DFT results

We ran DFT (r2SCAN) on the (11-20) face of rhombohedral intermetallic Mn4Co3 (R-3) and found that its adsorption energy of whole H2O in r2SCAN is -0.84 eV.

When monoclinic HgAu2SnSe3S (Cm) is calculated with r2SCAN+rVV10, the formation energy is -0.14 eV/atom.

We ran r2SCAN+U on pyrochlore Gd2Ru2O7 and found that its formation energy is -2.40 eV/atom.

When rhombohedral Li3YS3 (lithium yttrium sulfide) (R-3) is calculated with r2SCAN+rVV10, the volume is 19.1 Å³/atom.

We ran DFT (r2SCAN) on monoclinic Ba2FeO4 (barium iron oxide) (P21/c) and found that its largest atomic moment is 2.79 μB, its magnetisation is 0.00 T and its lead of parallel spins over the best other order is -9 meV per magnetic atom.

When the (001) face of monoclinic PtSn7W8O32 (platinum tin tungsten oxide) (C2) is calculated with DFT (r2SCAN), the surface energy is 0.33 J/m2.

When NaCaAl(PO4)(OH)F2 (P21/m) is calculated with DFT (r2SCAN), the net magnetic moment is 0.00 μB/atom.

We ran DFT (r2SCAN) on the point defect N(i) in monoclinic Pd6B (palladium boride) (C2/c) and found that its binding energy of one added N atom is -1.65 eV, its volume that one added N atom takes up is 11.3 Å³ and its change of the cell's net moment with one N atom added is 0.00 μB.

When TlVCl3 (P63/mmc) is calculated with r2SCAN+rVV10, the formation energy is -1.58 eV/atom.

When orthorhombic SrTeO4 (Pbcn) is calculated with DFT (r2SCAN), the shear modulus is 27 GPa and the Young's modulus is 73 GPa.

We ran revTPSS on hexagonal AlZr4N3 (aluminum zirconium nitride) (P63/mmc) and found that its volume is 14.1 Å³/atom.

When orthorhombic intermetallic ReAl6 (Cmcm) is calculated with DFT (r2SCAN), the formation energy is -0.21 eV/atom.